Na migration by the interstitial mechanism in HfZrO4 [Pc] (an ordered alloy, path: the lowest for long-range travel along one line, charge +1) was studied in r²SCAN (remark: a rival form or path lies close; not checked against measurements), where its migration volume (positive if pressure raises the barrier) equals 4.4 Å³, its slope of the migration barrier with tensile biaxial strain in the (001) plane equals -152 meV/% and its slope of the migration barrier with tensile strain under uniaxial stress along [100] equals -109 meV/%.
Within CCSD(T)//ωB97X-D3(BJ), O⁻ formation from gaseous MoO(NH2)2 by electron-induced ion-pair dissociation, leaving Mo(NH2)2⁺ (remark: not checked against measurements; some of this molecule's thresholds have a large triples correction; a ground state's spin is unsure) is found to have a thermochemical threshold energy at 0 K of 12.24 eV.
Within RPBE//rev-vdW-DF2, the reaction TiCpCl3(g) + 15/2 [AlH(CH3)2]2(g) → Al3Ti(s) + AlCp(g) + 10 Al(CH3)3(g) + AlCl3(g) + 15/2 H2(g) (remark: this method missed its lab check, putting depositions too far uphill) is found to have an electronic reaction energy of 4.69 eV, a reaction free energy with each gas at 1 bar (200 °C) of -3.31 eV, a reaction free energy with each gas at 1 bar (300 °C) of -4.83 eV and a reaction free energy with each gas at 1 bar (400 °C) of -6.35 eV.
The etch step (*O)SiF3 + HF(g) → *OH + SiF4(g) (HF breaking the last Si-O back bond, with a neighbouring group of the surface as the proton's relay; once the site has reacted with 1 HF) on a-SiO2, surface OH number density = 4.1 per nm² (initial bond lengths at one Si site: Si–F 1.56, 1.57, 1.57 Å, Si–O 1.59 Å, cell area 1.45 nm²) was studied in r2SCAN+rVV10 (remark: not checked against measurements; one patch of a glass that a learned potential made; one site of one small amorphous model; the surface is metastable, as it has a lower form), where its adsorption energy before reaction (negative if bound) equals -0.77 eV, its reaction energy (from the separated reactants to the separated products) equals 0.01 eV, its reaction energy (from the separated reactants to the separated products, at the best site found) equals -0.16 eV and its reaction energy (from the separated reactants to the adsorbed products, before desorption) equals -0.36 eV.
An O atom (bonded to 1 In and 3 Zn; 3.89 Å from the defect) at an O vacancy holding one H (charge +1; as H on metal; the missing O was bonded to 1 In and 3 Zn; nearest metals Zn at 1.7 Å, In at 2.1 Å, Zn at 2.2 Å, Zn at 2.5 Å and Zn at 3.1 Å) in amorphous In-Zn oxide (In:Zn = 1:3) was studied in r²SCAN (remark: not checked against measurements; a learned potential made the glass; without the cell's charged background, about 0.2 eV higher per unit of positive charge; with the core hole its sign may differ), where its initial-state O 1s binding-energy shift (relative to its element's mean in the defect-free film) equals 0.15 eV and its initial-state O 1s binding-energy shift (relative to the same atom without the defect) equals 0.01 eV.
monoclinic (P21/c) HfO2 with Mg on 3.12% of the cation sites and compensating vacancies on 1.56% of the O sites (clamped to the polar phase's (111) plane at -2% biaxial strain, in its own lowest orientation, one quasi-random Hf31MgO63 cell) was studied in r2SCAN+rVV10 (remark: the monoclinic phase is strongly distorted), where its mean Born effective charge of Mg equals 2.25 e, its mean Born effective charge of Hf equals 5.13 e and its mean Born effective charge of O equals -2.56 e.
interstitial H in amorphous In-Ga-Zn oxide (In:Ga:Zn = 10:1:1) (177-atom sample no. 6) was studied in HSE06 + transition-state theory with r2SCAN prefactors (remark: a learned potential made the glass; the activation energy is too high, to judge by measurements), where its activation energy of the defect's diffusivity (charge +1, 100 to 400 °C) equals 1.21 eV and its log10 of the diffusivity's Arrhenius prefactor in cm²/s (charge +1, 100 to 400 °C) equals -1.3.
The reaction O-AlCl2* + H2O → O-AlCl(OH)* + HCl (co-reactant's ligand exchange; following O-H* + AlCl3 → O-AlCl2* + HCl; the grafted Al is bonded to one O and two OH of the surface) on hydroxylated α-Al2O3 substrate, (0001) face, bridging OH site density 15.3 nm⁻² (surface cell area 1.37 nm²) was studied in ωB97M-V//r2SCAN+rVV10 (remark: r2SCAN+rVV10 missed its lab check on barriers; a lower path may exist; the products lie above the transition state; the saddle covers only part of the step), where its activation barrier (from the adsorbed state) equals 0.39 eV, its transition-state energy (relative to the separated reactants) equals -0.34 eV and its overall barrier (largest rise from any state to a later one, desorption included) equals 0.95 eV.
Within r2SCAN + T-matrix, Er on C's site in 3C-SiC [F-43m] (charge +3, Er relaxed off the site, like an interstitial beside a vacancy) (remark: not checked against measurements; the defect's scattering is probably a little low; a weak resonance can come from the cell's size) is found to have a resonant phonon-scattering frequency of 2.3 THz.
Within B2GP-PLYP-D3(BJ)//ωB97X-D3(BJ), the gas-phase ion-pair formation e⁻ + AlCl(NEtMe) → AlCl⁻ + NEtMe⁺ (rearranged) + e⁻ (remark: not checked against measurements) is found to have a thermochemical threshold energy at 0 K of 7.00 eV.
Within RPBE//rev-vdW-DF2, conversion of surface-bound cyclo[CCCH2CH2CHCHCH2CH2] to cyclo[CCCH2CH2CHCHCH2CH] by O adatoms, with OH* as co-product, on Ru(0001) (remark: not checked against measurements) is found to have a reaction energy (each species adsorbed separately) of 0.53 eV.
An O atom (bonded to 3 In and 1 Zn; to 2 In and 2 Zn without the defect; 2.92 Å from the defect) at an O vacancy holding one H (charge -1; as H on metal; the missing O was bonded to 2 In, 1 Ga and 1 Zn; nearest metals In at 1.6 Å, In at 2.0 Å, Zn at 2.2 Å, Ga at 3.3 Å and Ga at 3.4 Å) in non-crystalline InGaZnO4 was studied in r²SCAN (remark: such values missed their lab check; a learned potential made the glass; metals trap two of the electrons, and in HSE06 such forms are almost never as stable as charge +1), where its quadrupole coupling C_Q of ¹⁷O equals -2.37 MHz and its field-gradient asymmetry η equals 0.57.
The reaction N-GaMe2* + NH2 → N-GaMe(CH2)* + NH3 (hydrogen abstraction by a radical; following N-H* + GaMe3 → N-GaMe2* + CH4; the grafted Ga is bonded to one N and one NH2 of the surface) on GaN(10-10), with one NH2 on each top Ga and one H on each top N (0.99 nm² cell) was studied in transition-state theory on RPBE//r2SCAN+rVV10 (remark: not checked against measurements), where its log10 of the rate of crossing the barrier in s⁻¹ (from the gas at 1 Torr, per free site, 100 °C) equals 0.8, its log10 of the rate of crossing the barrier in s⁻¹ (from the gas at 1 Torr, per free site, 200 °C) equals 1.2, its log10 of the rate of crossing the barrier in s⁻¹ (from the gas at 1 Torr, per free site, 300 °C) equals 1.5 and its log10 of the rate of crossing the barrier in s⁻¹ (from the gas at 1 Torr, per free site, 400 °C) equals 1.7.
Y- and Nb-codoped o-ZrO2 (Pca2₁), Y at 6.25% and Nb at 6.25% of the cation sublattice (mechanically free, single Zr28Y2Nb2O64 SQS, monodomain, long axis as 1, polarization as 3, sign of P taken from the fluorite reference) was studied in HSE06 (remark: not checked against measurements), where its elastic constant C44 equals 86 GPa, its elastic constant C55 equals 77 GPa and its elastic constant C66 equals 116 GPa.
Within rev-vdW-DF2, Ni(CO) adsorbed on the Al/Ni-terminated NiAl(110) surface is found to have a shortest bond from adsorbate Ni to surface Ni of 2.31 Å, a shortest bond from adsorbate Ni to surface Al of 2.52 Å, a Ni-C bond length within the adsorbate of 1.75 Å and a C-O bond length within the adsorbate of 1.15 Å.
anatase TiO2 with 2 Ga for Ti and 2 interstitial Li in 8 formula units (lowest arrangement found, stress-free, space group P-1, the ideal anatase cell's axes a ≤ b) was studied in LDA (remark: not checked against measurements), where its lattice constant a equals 3.760 Å, its lattice constant b equals 3.837 Å, its lattice constant c equals 9.343 Å, its volume per formula unit equals 33.70 Å³ and its largest deviation of a cell angle from 90° equals 0.2 degrees.
gaseous Fe(CO)4(NH3) (name: amminetetracarbonyliron) was studied in B2GP-PLYP-D3(BJ)//ωB97X-D3(BJ) (remark: not checked against measurements; the double hybrid and the other functionals disagree; spin-contaminated), where its adiabatic electron affinity (the anion is in loosely held pieces) equals -0.07 eV.
HfCl4 adsorbed on a full inhibitor layer of aniline (bound by aniline + OH* → C6H6N* + H2O; 4.2 per nm²), less one molecule per cell, on model native oxide of Cu: Cu2O(100), bridging OH coverage 5.6 per nm² (1.43 nm² surface unit cell) was studied in r2SCAN+rVV10 (remark: not checked against measurements), where its molecular adsorption energy (negative if bound) equals -1.39 eV.
Within a collision-limit estimate on ωB97M-V//PBE0-D3(BJ), the gas-phase reaction SbH2Ph → SbH2 + Ph (remark: not checked against measurements) is found to have a log10 of an upper bound on the high-pressure rate constant in s⁻¹ (200 °C) of -12.8, a log10 of an upper bound on the high-pressure rate constant in s⁻¹ (300 °C) of -7.5 and a log10 of an upper bound on the high-pressure rate constant in s⁻¹ (400 °C) of -3.8.
Within HSE06, B migration by the vacancy mechanism in C [Fd-3m] (path: the lowest for long-range travel, on C's site, paired with a vacancy of C, charge -1) (remark: the same calculation in r2SCAN missed its lab check) is found to have a migration volume (positive if pressure raises the barrier) of -0.5 Å³, a slope of the migration barrier with tensile biaxial strain in the (001) plane (minimum over orientations) of -1 meV/%, a slope of the migration barrier with tensile biaxial strain in the (001) plane (maximum over orientations) of 76 meV/%, a slope of the migration barrier with tensile strain under uniaxial stress along [110] (minimum over orientations) of -155 meV/% and a slope of the migration barrier with tensile strain under uniaxial stress along [110] (maximum over orientations) of 230 meV/%.
A Zn atom (bonded to 4 O; to 5 O without the defect; 3.44 Å from the defect) at an O vacancy (charge +2; the missing O was bonded to 2 In and 1 Ga; nearest metals Ga at 2.4 Å, In at 2.6 Å, Ga at 3.2 Å, In at 3.3 Å and Zn at 3.4 Å) in amorphous InGaZnO_x (In/Ga/Zn molar ratio 3/1/2) was studied in LAK on r2SCAN geometries (remark: such values missed their lab check; a learned potential made the glass), where its quadrupole coupling C_Q of ⁶⁷Zn equals -29.5 MHz.
An In atom (bonded to 4 O at 2.07 to 2.16 Å) in amorphous InGaZnO_x (In/Ga/Zn molar ratio 1/4/1) (non-defective cell, melt-quench realization 2) was studied in r2SCAN with semicore states (remark: such values missed their lab check, which had only other elements; a learned potential made the glass), where its quadrupole coupling C_Q of ¹¹⁵In equals 222 MHz.
An O atom (bonded to 2 In, 1 Ga and 1 Zn at 1.98 to 2.34 Å) in amorphous InGaZnO_x (In/Ga/Zn molar ratio 5/1/6) (non-defective cell, melt-quench realization 3) was studied in LAK on r2SCAN geometries (remark: such values missed their lab check; a learned potential made the glass; the sign means little, as η is near 1), where its quadrupole coupling C_Q of ¹⁷O equals 2.97 MHz.
Within r²SCAN, TiN [Fm-3m] (in compression along [110], other stresses relaxed) (remark: past the first instability in r2SCAN) is found to have a distance between the Ti-N neighbours that the load stretches most (at 20% compressive strain) of 2.117 Å, a distance between the Ti-N neighbours that the load stretches most (at 22% compressive strain) of 2.123 Å, a distance between the Ti-N neighbours that the load stretches most (at 23% compressive strain) of 2.132 Å, a distance between the Ti-N neighbours that the load stretches most (at 23.5% compressive strain) of 2.135 Å, a distance between the Ti-N neighbours that the load stretches most (at 24% compressive strain) of 2.139 Å and a distance between the Ti-N neighbours that the load stretches most (at 25.1% compressive strain) of 2.148 Å.
vanadium on Hf's site in free-standing monolayer 1T-HfS2 was studied in r2SCAN+rVV10 (remark: a lower bound, as the guest's own compounds aren't counted; not checked against measurements), where its formation energy when neutral (Hf-rich, with V from bcc V) equals 2.95 eV and its formation energy when neutral (S-rich, with V from bcc V) equals -2.26 eV.
Within PBEsol, wurtzite GaN doped with Sc (50% of all cation sites), with the dopants restricted to alternating c-planes (Ga24Sc24N48 supercell, zero stress, monodomain) (remark: not checked against measurements) is found to have an elastic constant C11 of 259 GPa, an elastic constant C12 of 120 GPa, an elastic constant C13 of 119 GPa, an elastic constant C33 of 193 GPa and an elastic constant C44 of 54 GPa.
Within LDA, wurtzite AlN with O on 6.25% of the anion sites and compensating vacancies on 2.08% of the cation sites ((0001) film at -2% biaxial strain, Al47N45O3 cell) (remark: the same calculation in r2SCAN+rVV10 missed its lab check) is found to have an electromechanical coupling kt² of 4.6 %.
an extra Cu atom in organosilicate glass (SiCOH) with two methyl groups to three Si (mean over cells' lowest sites) was studied in r²SCAN (remark: not checked against measurements; the glass is a bond-switching model), where its transition level above valence band (+1/-1) equals 4.09 eV.
Within HSE06, a Mg_{Ga} center in β-gallium oxide [No. 12] (charge 0, spin 1/2, on the Ga site with 6 O at a mean 2.00 Å, about C1 symmetry, nucleus: Ga with 4 O at 1.81 to 1.86 Å, 3.29 Å from the atom with the most spin) (remark: the isotropic part lacks core polarization) is found to have an isotropic ⁶⁹Ga hyperfine coupling a of -5.89 MHz and an axial ⁶⁹Ga hyperfine coupling b (A∥ = a + 2b) of 0.50 MHz.
A C atom (in CF2; bonded to 2 F, and to 2 Si of the surface) of reacted CF2 (inserted into a surface Si-Si bond) on (2×1)-reconstructed Si(100) surface with each dimer atom capped by one Cl (adsorbed at an areal density of 0.85/nm²) was studied in PBEsol ΔSCF on r2SCAN+rVV10 geometries (remark: not checked against measurements; other products may be lower), where its core-level C 1s binding-energy shift (relative to C bonded to 2 F in gaseous CF2) equals -5.24 eV.
Ca-substituted rocksalt MgO (8 Ca_Mg per 16-f.u. cell) (single SQS realization, relaxed to zero stress then held at constant strain, P1 symmetry, a ≤ b ≤ c in the pseudocubic frame, monodomain state at 0 K) was studied in LDA (remark: the same calculation in r2SCAN+rVV10 missed its lab check; r2SCAN+rVV10 misses the rise in permittivity seen in real (Be,Mg)O films), where its lowest principal static permittivity equals 18.8, its middle principal static permittivity equals 20.2 and its highest principal static permittivity equals 25.4.
A vacancy of Al in wurtzite AlN [P63mc] (charge 0, spin 3/2, about C3v symmetry, nucleus: Al with 4 N at 1.89 to 1.91 Å, 5.94 Å from the atom with the most spin) was studied in HSE06 (remark: the isotropic part lacks core polarization), where its isotropic ²⁷Al hyperfine coupling a equals 1.00 MHz and its axial ²⁷Al hyperfine coupling b (A∥ = a + 2b) equals 0.13 MHz.